Calculated properties

- Li3Ba2CdBi4 (space group P-4m2): r2SCAN+rVV10 Bi 6p orbital occupancy per atom 4.4, occupied Bi 6p band center relative to the Fermi level -2.18 eV
- CeAuZn (space group Pnma): DFT-r2SCAN Ce 5d orbital occupancy per atom 2.5, occupied Ce 5d band center relative to the Fermi level -2.37 eV, Ce 4f orbital occupancy per atom 1.2, occupied Ce 4f band center relative to the Fermi level -0.31 eV, Au 5d orbital occupancy per atom 9.6, occupied Au 5d band center relative to the Fermi level -5.00 eV
- Cs<sub>2</sub>KCd<sub>2</sub>Cl<sub>7</sub> (space group I4/mmm): r2SCAN+rVV10 Cl 3p orbital occupancy per atom 5.7, normalized first moment of the occupied Cl 3p projected density of states about the VBM -1.23 eV
- Au<sub>2</sub>SnP<sub>2</sub> (space group Cmcm): DFT-r2SCAN P 3p orbital occupancy per atom 3.5, occupied P 3p band center relative to the Fermi level -5.35 eV
- PdSO4 (space group C2/c): DFT-r2SCAN Pd 4d orbital occupancy per atom 8.6, normalized first moment of the occupied Pd 4d projected density of states about the VBM -1.43 eV, S 3p orbital occupancy per atom 1.2, normalized first moment of the occupied S 3p projected density of states about the VBM -7.76 eV, O 2p orbital occupancy per atom 4.8, normalized first moment of the occupied O 2p projected density of states about the VBM -4.64 eV
- Rb3OsH7 (space group P42/mnm): DFT-r2SCAN Rb 4p orbital occupancy per atom 6.0, normalized first moment of the occupied Rb 4p projected density of states about the VBM -11.45 eV, Os 5d orbital occupancy per atom 7.3, normalized first moment of the occupied Os 5d projected density of states about the VBM -1.76 eV, H 1s orbital occupancy per atom 1.3, normalized first moment of the occupied H 1s projected density of states about the VBM -3.18 eV
- Na4Pa3NbN8 (space group R-3m): DFT-r2SCAN Pa 6d orbital occupancy per atom 1.9, normalized first moment of the occupied Pa 6d projected density of states about the VBM -3.03 eV, Pa 5f orbital occupancy per atom 1.6, normalized first moment of the occupied Pa 5f projected density of states about the VBM -1.67 eV, Nb 4d orbital occupancy per atom 3.0, normalized first moment of the occupied Nb 4d projected density of states about the VBM -3.08 eV
- Co2DyB2 (space group I4/mmm, no. 139): DFT-r2SCAN Dy 5d orbital occupancy per atom 2.1, occupied Dy 5d band center relative to the Fermi level -3.34 eV, Co 3d orbital occupancy per atom 7.8, occupied Co 3d band center relative to the Fermi level -2.42 eV, B 2p orbital occupancy per atom 2.6, occupied B 2p band center relative to the Fermi level -3.55 eV
- NbW2 (space group I4/mmm): DFT-r2SCAN Nb 4d orbital occupancy per atom 4.3, occupied Nb 4d band center relative to the Fermi level -2.35 eV, W 5d orbital occupancy per atom 4.9, occupied W 5d band center relative to the Fermi level -2.47 eV
- Pd<sub>8</sub>In<sub>2</sub>Sb (space group C2/m): DFT-r2SCAN Pd 4d orbital occupancy per atom 9.4, occupied Pd 4d band center relative to the Fermi level -2.78 eV, In 5s orbital occupancy per atom 1.1, occupied In 5s band center relative to the Fermi level -6.40 eV, In 5p orbital occupancy per atom 2.0, occupied In 5p band center relative to the Fermi level -3.66 eV
- La<sub>2</sub>Co<sub>3</sub>NiSi<sub>4</sub> (space group P-4m2): DFT-r2SCAN La 5d orbital occupancy per atom 2.4, occupied La 5d band center relative to the Fermi level -2.85 eV, La 4f orbital occupancy per atom 0.2, occupied La 4f band center relative to the Fermi level -2.05 eV, Co 3d orbital occupancy per atom 7.9, occupied Co 3d band center relative to the Fermi level -2.12 eV
- SrCuZnGe2 (space group I-4m2): DFT-r2SCAN Cu 3d orbital occupancy per atom 9.8, occupied Cu 3d band center relative to the Fermi level -3.18 eV, Zn 3d orbital occupancy per atom 10, occupied Zn 3d band center relative to the Fermi level -7.74 eV, Ge 4s orbital occupancy per atom 1.6, occupied Ge 4s band center relative to the Fermi level -8.85 eV
- K2AgPdF6 (space group Fm-3m): DFT-r2SCAN F 2p orbital occupancy per atom 5.7, occupied F 2p band center relative to the Fermi level -4.74 eV
- YCoBN (space group P4/nmm): DFT-r2SCAN N 2p orbital occupancy per atom 4.1, occupied N 2p band center relative to the Fermi level -4.35 eV
- ScIrGe (space group Pnma): DFT-r2SCAN Ge 4p orbital occupancy per atom 3.1, occupied Ge 4p band center relative to the Fermi level -3.93 eV
- La<sub>3</sub>Ag<sub>3</sub>Ga<sub>2</sub> (space group Cmcm): DFT-r2SCAN La 5d orbital occupancy per atom 2.1, occupied La 5d band center relative to the Fermi level -1.81 eV, La 4f orbital occupancy per atom 0.1, occupied La 4f band center relative to the Fermi level -1.40 eV, Ag 4d orbital occupancy per atom 9.7, occupied Ag 4d band center relative to the Fermi level -5.12 eV
- Sc<sub>3</sub>Rh<sub>2</sub>IrSn<sub>3</sub> (space group P-62m): DFT-r2SCAN Sn 5s orbital occupancy per atom 1.4, occupied Sn 5s band center relative to the Fermi level -7.97 eV, Sn 5p orbital occupancy per atom 2.9, occupied Sn 5p band center relative to the Fermi level -3.15 eV
- EuMo<sub>2</sub>Ge<sub>2</sub>N (space group P4/mmm): DFT-r2SCAN Ge 4s orbital occupancy per atom 1.2, occupied Ge 4s band center relative to the Fermi level -9.53 eV, Ge 4p orbital occupancy per atom 2.7, occupied Ge 4p band center relative to the Fermi level -3.44 eV, N 2p orbital occupancy per atom 4.0, occupied N 2p band center relative to the Fermi level -5.54 eV
- Ni<sub>15</sub>In<sub>4</sub>Si (space group P4/mmm): DFT-r2SCAN Si 3p orbital occupancy per atom 3.0, occupied Si 3p band center relative to the Fermi level -5.06 eV
- MgSiP<sub>2</sub> (space group Pna2<sub>1</sub>): DFT-r2SCAN Si 3p orbital occupancy per atom 2.4, P 3p orbital occupancy per atom 4.2, normalized first moment of the occupied P 3p projected density of states about the VBM -2.32 eV
- La3Pd4In7 (space group C2/m): DFT-r2SCAN La 5d orbital occupancy per atom 2.1, occupied La 5d band center relative to the Fermi level -2.32 eV, La 4f orbital occupancy per atom 0.2, occupied La 4f band center relative to the Fermi level -1.66 eV, Pd 4d orbital occupancy per atom 9.3, occupied Pd 4d band center relative to the Fermi level -3.21 eV
- Ac<sub>4</sub>ThP<sub>5</sub> (space group I4/m): r2SCAN+rVV10 Ac 6d orbital occupancy per atom 2.0, Ac 5f orbital occupancy per atom 0.4, occupied Ac 5f band center relative to the Fermi level -3.32 eV, Th 6d orbital occupancy per atom 2.4, Th 5f orbital occupancy per atom 0.5, occupied Th 5f band center relative to the Fermi level -1.98 eV
- Rh<sub>4</sub>ZnGa<sub>3</sub> (space group R-3m): DFT-r2SCAN Ga 4p orbital occupancy per atom 2.1, occupied Ga 4p band center relative to the Fermi level -4.51 eV
- Y<sub>2</sub>Ag<sub>3</sub>Sn (space group Fmmm): DFT-r2SCAN Sn 5p orbital occupancy per atom 3.4, occupied Sn 5p band center relative to the Fermi level -2.38 eV